Task: estimate the r2SCAN result for the (010) surface of ScPd5Au4 (space group Cmmm).
Answer: WF 5.30 eV

Q: What does RPBE give for the Chevrel-phase SnMo₆Se₈(10-11) surface?
A: The RPBE-calculated oxygen adsorption energy ΔE_O* is 0.70 eV.

Q: What does r2SCAN+rVV10 give for BaTaO₂N (space group Cmcm)?
A: The heat of formation is -2.62 eV atom⁻¹.

Task: estimate the r2SCAN result for the (0001) surface of Ge2S3 (space group P-31m).
Answer: ionization energy 6.70 eV